- InTi3N3 [P4/nmm]: r2SCAN mass density 5.90 g/cc, energy relative to the most stable decomposition products 103 meV/atom, energy of cohesion 5.96 eV/atom, DOS at the Fermi level 0.39 per eV per atom
- Ti2Co3CuAl2 [Pn-3m]: r2SCAN mass density 6.41 g/cc, energy relative to the most stable decomposition products 34 meV/atom, energy of cohesion 4.83 eV/atom, DOS at the Fermi level 0.46 per eV per atom
- Mg9N2Te6 [P-4m2]: r²SCAN+rVV10 mass density 4.12 g/cc, energy of cohesion 3.34 eV/atom
- Cu2SnPS4F [P2_1/c]: r²SCAN+rVV10 mass density 4.16 g/cc, energy relative to the most stable decomposition products 56 meV/atom, energy of cohesion 3.85 eV/atom
- LiSiBO4 [Pc]: r2SCAN mass density 2.77 g/cc, energy relative to the most stable decomposition products -4 meV/atom, energy of cohesion 6.17 eV/atom
- CrP2O7 [P-1]: r²SCAN+U mass density 3.07 g/cc, energy relative to the most stable decomposition products 38 meV/atom
- CuNi4Se5 [P2_1/m]: r²SCAN+rVV10 mass density 6.94 g/cc, energy of cohesion 4.04 eV/atom, DOS at the Fermi level 0.287 per eV per atom
- Au2RuO5 [Amm2]: r2SCAN mass density 8.49 g/cc, energy relative to the most stable decomposition products 77 meV/atom, energy of cohesion 3.88 eV/atom, DOS at the Fermi level 0.21 per eV per atom
- YAg3 [Pmmn], non-spin-polarized: r2SCAN mass density 8.53 g/cc, energy of cohesion 3.43 eV/atom, DOS at the Fermi level 0.406 per eV per atom
- CdMoTe2 [Cm]: r²SCAN+rVV10 mass density 6.37 g/cc, energy relative to the most stable decomposition products 61 meV/atom, energy of cohesion 3.41 eV/atom, DOS at the Fermi level 0.28 per eV per atom
- ScSn3Bi5 [P3m1]: r²SCAN+rVV10 mass density 7.94 g/cc, energy relative to the most stable decomposition products 82 meV/atom, energy of cohesion 3.15 eV/atom, DOS at the Fermi level 0.15 per eV per atom
- Hf2Zr2Mo3Mn5 [P-6m2]: r2SCAN mass density 8.98 g/cc, energy relative to the most stable decomposition products 21 meV/atom, energy of cohesion 4.91 eV/atom, DOS at the Fermi level 0.83 per eV per atom
- BiSb [Pnma]: r2SCAN mass density 7.83 g/cc, energy relative to the most stable decomposition products 43 meV/atom, energy of cohesion 2.39 eV/atom, DOS at the Fermi level 0.07 per eV per atom [observed: BiSb (R-3m): density 8.392 g/cm³ (284.15 K, specific gravity of Bi-Sb alloy)]
- Y2Fe2Pd [I4/mmm]: r2SCAN mass density 6.54 g/cc, energy relative to the most stable decomposition products 274 meV/atom, energy of cohesion 4.44 eV/atom, DOS at the Fermi level 0.53 per eV per atom
- Cu8Bi [C2/m]: r2SCAN mass density 9.50 g/cc, energy relative to the most stable decomposition products 24 meV/atom, energy of cohesion 3.69 eV/atom, DOS at the Fermi level 0.32 per eV per atom
- SmTaON2 [Pnma]: r²SCAN+rVV10 mass density 9.93 g/cc, energy relative to the most stable decomposition products 48 meV/atom
- FeAuSi2 [P4/mmm]: r2SCAN mass density 9.55 g/cc, energy relative to the most stable decomposition products 446 meV/atom, energy of cohesion 4.12 eV/atom, DOS at the Fermi level 0.32 per eV per atom
- Mg2V3Mo6N12 [P-31m]: PBEsol mass density 7.02 g/cc, energy relative to the most stable decomposition products 135 meV/atom, DOS at the Fermi level 0.39 per eV per atom
- Li5Cr6O12 [C2/c]: r²SCAN+U mass density 4.30 g/cc, energy relative to the most stable decomposition products 29 meV/atom, DOS at the Fermi level 0.08 per eV per atom
- CdAt2 [P4_2/nmc]: r²SCAN+rVV10 mass density 6.77 g/cc
- LuTe2 [C2/m]: r2SCAN mass density 7.35 g/cc, energy relative to the most stable decomposition products 90 meV/atom, energy of cohesion 4.16 eV/atom
- B14Se5 [Cm]: r²SCAN+rVV10 mass density 3.70 g/cc, energy relative to the most stable decomposition products 8 meV/atom, energy of cohesion 5.53 eV/atom
- BaAlRhO4 [P2/c]: r2SCAN mass density 5.89 g/cc, energy relative to the most stable decomposition products 61 meV/atom, energy of cohesion 5.59 eV/atom
- Ti6MnGe [P2_1/m]: r2SCAN mass density 5.28 g/cc, energy relative to the most stable decomposition products 43 meV/atom, energy of cohesion 4.64 eV/atom, DOS at the Fermi level 0.78 per eV per atom
- Y2PtP2S [P1]: r²SCAN+rVV10 mass density 5.90 g/cc, energy relative to the most stable decomposition products 221 meV/atom, energy of cohesion 5.68 eV/atom, DOS at the Fermi level 0.31 per eV per atom
- SrAg5Bi3 [Cmcm]: r2SCAN mass density 9.05 g/cc, energy relative to the most stable decomposition products 133 meV/atom, energy of cohesion 2.66 eV/atom, DOS at the Fermi level 0.22 per eV per atom
- SrCuAsF7 [Pc]: r²SCAN+rVV10 mass density 4.46 g/cc, energy relative to the most stable decomposition products 18 meV/atom, energy of cohesion 4.29 eV/atom
- GeIr2O6 [Pbcn]: r2SCAN mass density 10.06 g/cc, energy relative to the most stable decomposition products 118 meV/atom, energy of cohesion 5.03 eV/atom, DOS at the Fermi level 0.10 per eV per atom
- La2YRhO6 [P2_1/m]: r2SCAN mass density 6.78 g/cc, energy relative to the most stable decomposition products 48 meV/atom, energy of cohesion 6.48 eV/atom
- FePd2Se2 [Ibam]: r2SCAN mass density 8.49 g/cc, energy relative to the most stable decomposition products 90 meV/atom, energy of cohesion 3.84 eV/atom, DOS at the Fermi level 0.47 per eV per atom
- Ag2Ge2RuS5 [P2_1]: r²SCAN+rVV10 mass density 5.28 g/cc, energy relative to the most stable decomposition products 88 meV/atom, energy of cohesion 3.97 eV/atom, DOS at the Fermi level 0.11 per eV per atom
- Pd5Bi [C2/m]: r2SCAN mass density 12.52 g/cc, energy of cohesion 3.99 eV/atom, DOS at the Fermi level 0.444 per eV per atom